We ran r²SCAN on BaPdSc2O6 (P21/c) and found that its crystallographic density Dx is 5.19 g/cm3, its formation energy ΔEcp relative to the most competing phases is 72 meV atom⁻¹ and its atomization energy per atom is 5.81 eV atom⁻¹.
When Ba3La2Sb4 (P212121) is calculated with r²SCAN, the crystallographic density Dx is 5.67 g/cm3, the formation energy ΔEcp relative to the most competing phases is 41 meV atom⁻¹ and the atomization energy per atom is 4.07 eV atom⁻¹.
When CoGa2O5 (Pnnm) is calculated with r²SCAN+U, the crystallographic density Dx is 4.66 g/cm3 and the formation energy ΔEcp relative to the most competing phases is 200 meV atom⁻¹.
When NiP2Th2 (P63/mmc) is calculated with r²SCAN, the crystallographic density Dx is 9.30 g/cm3, the formation energy ΔEcp relative to the most competing phases is -12 meV atom⁻¹, the atomization energy per atom is 6.15 eV atom⁻¹ and the D(EF) is 0.26 per eV per atom.
We ran r²SCAN on InNbO3 (Fd-3m) and found that its crystallographic density Dx is 5.74 g/cm3, its formation energy ΔEcp relative to the most competing phases is 69 meV atom⁻¹, its atomization energy per atom is 5.75 eV atom⁻¹ and its D(EF) is 0.05 per eV per atom.
When GePt2Ti (Pmmn) is calculated with r²SCAN, the crystallographic density Dx is 12.56 g/cm3, the formation energy ΔEcp relative to the most competing phases is 71 meV atom⁻¹, the atomization energy per atom is 5.78 eV atom⁻¹ and the D(EF) is 0.27 per eV per atom.
When MnNb2N3 (P-62m) is calculated with r²SCAN, the crystallographic density Dx is 7.40 g/cm3, the formation energy ΔEcp relative to the most competing phases is 131 meV atom⁻¹, the atomization energy per atom is 6.04 eV atom⁻¹ and the D(EF) is 0.21 per eV per atom.
When As6Ge3S (C2/m) is calculated with r²SCAN+rVV10, the crystallographic density Dx is 4.90 g/cm3, the formation energy ΔEcp relative to the most competing phases is 23 meV atom⁻¹, the atomization energy per atom is 3.45 eV atom⁻¹ and the D(EF) is 0.00 per eV per atom.
We ran r²SCAN+rVV10 on BaBi4Cd2Mg3 (P-3m1) and found that its crystallographic density Dx is 6.82 g/cm3, its formation energy ΔEcp relative to the most competing phases is 40 meV atom⁻¹, its atomization energy per atom is 2.46 eV atom⁻¹ and its D(EF) is 0.09 per eV per atom.
When CoO6Rh3 (P-3m1) is calculated with r²SCAN+U, the crystallographic density Dx is 7.00 g/cm3, the formation energy ΔEcp relative to the most competing phases is 20 meV atom⁻¹ and the D(EF) is 0.28 per eV per atom.
When Lu2Fe3Si4 (Cmcm) is calculated with r²SCAN, the crystallographic density Dx is 7.53 g/cm3, the formation energy ΔEcp relative to the most competing phases is 30 meV atom⁻¹, the atomization energy per atom is 5.14 eV atom⁻¹ and the D(EF) is 0.32 per eV per atom.
We ran r²SCAN on Ir3O5 (C2/c) and found that its crystallographic density Dx is 12.32 g/cm3, its formation energy ΔEcp relative to the most competing phases is 284 meV atom⁻¹, its atomization energy per atom is 5.05 eV atom⁻¹ and its D(EF) is 0.34 per eV per atom.
We ran r²SCAN on Mn2Ir (Cmmm) and found that its crystallographic density Dx is 12.13 g/cm3, its formation energy ΔEcp relative to the most competing phases is -21 meV atom⁻¹, its atomization energy per atom is 4.95 eV atom⁻¹ and its D(EF) is 0.26 per eV per atom.
When Ba3BiCsPb (Pmc21) is calculated with r²SCAN+rVV10, the crystallographic density Dx is 5.77 g/cm3, the formation energy ΔEcp relative to the most competing phases is 31 meV atom⁻¹ and the atomization energy per atom is 2.99 eV atom⁻¹.
We ran r²SCAN on La2ScAs (I4/mmm) and found that its crystallographic density Dx is 5.59 g/cm3, its atomization energy per atom is 4.56 eV atom⁻¹ and its D(EF) is 0.921 per eV per atom.
We ran r²SCAN+rVV10 on As3In3Sn2 (R3m) and found that its crystallographic density Dx is 5.61 g/cm3, its formation energy ΔEcp relative to the most competing phases is 41 meV atom⁻¹, its atomization energy per atom is 3.24 eV atom⁻¹ and its D(EF) is 0.03 per eV per atom.